First-principles data

When a Zn atom (bonded to 4 O; 3.98 Å from the defect) at interstitial H (charge -1; as H on metal; nearest metals In at 1.7 Å, Zn at 2.4 Å, Zn at 2.4 Å, Zn at 2.5 Å and In at 2.8 Å) in amorphous In-Ga-Zn oxide (In:Ga:Zn = 3:1:2) is calculated with DFT-r2SCAN (remark: such values missed their lab check; a learned potential made the glass; usually not the lowest form at this charge), the ⁶⁷Zn C_Q is -24.1 MHz and the electric field gradient asymmetry parameter is 0.38. We ran ωB97X-D3(BJ) on gaseous Co(CO)⁺ (triplet, cation of: carbonylcobalt) and found that its d(Co–C) is 1.911 Å. We ran PBEsol ΔSCF on r2SCAN+rVV10 geometries on a Hf atom (in Cl2HHfO; bonded to O and 2 Cl, and to 3 O of the surface) of the adsorbed product of the step O-HfCl3* + H2O → O-HfCl2(OH)* + HCl (earlier: HfCl4 binds at O-H and loses Cl as HCl) on hydroxylated monoclinic HfO2(-111), with 2.3 terminal OH and 2.3 bridging OH per nm² (coverage 0.76 per nm²) (remark: not checked against measurements; the product may have lower forms; less sure for a transition metal in a compound) and found that its hafnium 4f7/2 core-electron binding energy shift (ΔCEBE) from Hf bonded to 4 Cl in gaseous HfCl4 is -2.43 eV. When LaOs2Si2 [I4/mmm] is calculated with PBEsol + Boltzmann transport (remark: the same calculation in r2SCAN missed its lab check), the ρ_a(295 K), phonon-limited is 24.2 uOhm cm, the electron-phonon resistivity at 295 K along [001] is 10.5 uOhm cm and the ρ_ph,avg at 295 K (average over directions) is 16.8 uOhm cm.